Simulation summary

Task: estimate the HSE result for Sr4RhO6(02-21) [R-3c, rhombohedral] (outermost layer O, subsurface O, Sr2O (out of Sr2O2) and O, from the bulk band edges).
Answer: E_vac − E_CBM 3.4 eV

Task: estimate the r2SCAN+U result for Tutton's salt Cs2Mn(SO4)2·6H2O(010) (outermost layer O, subsurface OH).
Answer: surface relaxation Δz of the outer O atoms (relative to the slab center, outward positive) -0.02 Å

Task: estimate the r2SCAN with HSE06 band edges result for an oxygen monovacancy (V_O) in witherite (BaCO3) [Pnma, orthorhombic] (site 8d at 0.08 0.04 0.82).
Answer: zero-phonon transition energy for electron capture by the q = +1 defect 3.75 eV, relaxation energy E_rel (electron capture, initial charge +1) 1.62 eV, ⟨ħω⟩ (e⁻ capture, initial q = +1) 103 meV, classical barrier for nonradiative electron capture in the +1 charge state 0.70 eV, PL peak position for radiative electron capture by the +1 charge state 2.13 eV and PL band width W(300 K) for electron capture by the +1 state 0.98 eV

Task: estimate the r²SCAN result for K2VO2F3 [Pnma, orthorhombic].
Answer: shortest V–O bond length 1.63 Å, shortest V–F bond length 1.86 Å and shortest K–F bond length 2.61 Å

Task: estimate the r²SCAN result for a randomly mixed alloy of Lu0.875Sc0.125VO4 [I4_1/amd, tetragonal].
Answer: E_mix 1.9 meV atom⁻¹, regular-solution coefficient of the mixing energy 0.106 eV per shared site, mass density 6.00 g/cm3 and departure of the cell volume from Vegard's law (positive if larger) 0.0 %

Q: What does HSE give for the (0001) surface of LaFeN2 [P3121] (ending in half a plane of La over N, from the bulk band edges)?
A: The E_vac − E_CBM is 1.6 eV.

Task: estimate the r²SCAN result for Ca2AgSi3(001) [Fmmm, orthorhombic] (outermost layer a half-occupied layer of Ca, subsurface AgSi).
Answer: E_vac − EF 2.9 eV

Task: estimate the r²SCAN result for CaYCu4Si4(001) [P4/mmm, tetragonal] (outermost layer Ca, subsurface Si and, on the other side, outermost layer Si, subsurface 2 Cu, Si and Y).
Answer: mean specific surface energy 1.61 J/m^2 and mean surface stress (fxx + fyy)/2 (tension positive) -0.1 N/m

Q: What does r²SCAN give for aluminum dissolved at low concentration in Ti7NbN8 [Fm-3m, cubic] (remark: it replaces Nb; with a chemical potential of -1.65 eV for the replaced atom)?
A: The enthalpy of solution from the pure element is -1.78 eV.

Task: estimate the r²SCAN result for the (010) surface of La2MgZnS5 [Cmc21] (ending in S over Mg).
Answer: surface energy 0.5 J/m^2

Task: estimate the r²SCAN result for the (001) surface of Ca2Ir2Ge [C2/c] (ending in half a plane of Ge over Ca).
Answer: E_vac − EF 3.0 eV

Task: estimate the r²SCAN result for NbRhSb(100) [F-43m, cubic] (outermost layer a half-occupied layer of Rh, subsurface NbSb).
Answer: E_vac − EF 4.2 eV